DFT results

According to RPBE, off-center O on Si's site in Ni2Si (Pnma) (remark: not checked against measurements) has a ΔEf relative to the most stable O site (Ni-rich limit set by E_f = 0 for a native defect) of 0.06 eV, a ΔEf relative to the most stable O site (Si-rich limit set by E_f = 0 for a native defect) of 3.08 eV and a defect formation energy relative to the lowest-energy O site, with chemical potentials halfway between their extremes of 1.55 eV.

At the r²SCAN+rVV10 level, HfI4 adsorbed on a full inhibitor layer of butylphosphonic acid (bound by BuPO3H2 → PC4H10O3* + ½ H2; 5.4 per nm²), less one molecule per cell, on pristine W(110) (simulation cell cross-section 1.48 nm²) (remark: not checked against measurements; the reference layer relaxed to a lower form) shows a molecular ΔE_ads (negative for binding) of -0.62 eV.

At the r²SCAN on HSE06 geometries level, Sc on Si's site in alpha-quartz SiO2 (P3221) (charge 0, spin 1/2, about C1 symmetry, nucleus: O with 1 Si at 1.59 Å and 1 Sc at 1.91 Å, 2.94 Å from the atom with the most spin) (remark: HSE06, which gave the structure, may spread the hole too far; the sign means little, as η is near 1) shows an oxygen-17 quadrupole coupling constant (QCC) of 2.63 MHz.

According to DLPNO-CCSD(T)/CBS//B3LYP-D4 plus ωB97M-V/SMD solvation, the reaction of HF with Si(OH)3–OSiH3 (model compound for SiO2) that cleaves the Si–O linkage in aqueous solution (no further explicit waters, etchant at 1 mol/L, associative path) (remark: this method missed its lab check) has a free energy of the pre-reaction complex with respect to the isolated reactants at 25 °C of 10.4 kJ mol⁻¹, a ΔG at 25 °C from the separated reactants to the first transition state (Si–F bond formation with hydrogen transfer) of 107.4 kJ mol⁻¹, a G(adduct intermediate) − G(separated reactants) at 25 °C of 9.8 kJ mol⁻¹, a Gibbs free energy of TS2 (Si–O bond cleavage with H transfer) relative to the separated reactants at 25 °C of 102.6 kJ mol⁻¹ and a ΔG of the product complex vs. separated reactants (25 °C) of -3.7 kJ mol⁻¹.